Simulation summary

compound & symmetry & case & theory & remark & surface energy γ [J m-2] \\
\hline
Ag$_{7}$Cu$_{2}$ (10$\bar{1}$1) & R$\bar{3}$ & t$_{film}$ = 8.3 Å & PET-OMat-S (machine-learned potential) & - & 0.9 \\
MgVN$_{2}$ (10$\bar{1}$0) & R$\bar{3}$m & t$_{film}$ = 5.0 Å & DFT-PBEsol & - & 2.3 \\
MgPb$_{3}$SnS$_{5}$ (11$\bar{2}$0) & R3m & t$_{film}$ = 4.0 Å & DFT-r2SCAN & - & 0.2 \\
Ti$_{3}$Cu$_{4}$Si$_{2}$ (10$\bar{1}$0) & P$\bar{6}$2m & t$_{film}$ = 5.2 Å & PET-MAD-S 1.6 (machine-learned potential) & - & 2.4 \\
Ir$_{5}$Co (10$\bar{1}$0) & P$\bar{6}$2m & t$_{film}$ = 12.1 Å & DFT-PBEsol & not the ground state & 3.3 \\
Ti2Nb & I4/mmm & (001) surface, 8.7 Å film & DFT (LDA) & doubtful: it includes the strain energy of another functional's geometry & 1.9 \\
Hf$_{6}$NiSe$_{2}$ (10$\bar{1}$0) & P$\bar{6}$2m & t$_{film}$ = 19.0 Å & DFT-HSE06 & doubtful: it includes the strain energy of another functional's geometry & 1.3 \\
Ir$_{2}$Co$_{3}$Ag (11$\bar{2}$0) & P3m1 & t$_{film}$ = 5.3 Å & DFT-HSE06 & doubtful: it includes the strain energy of another functional's geometry & 2.1 \\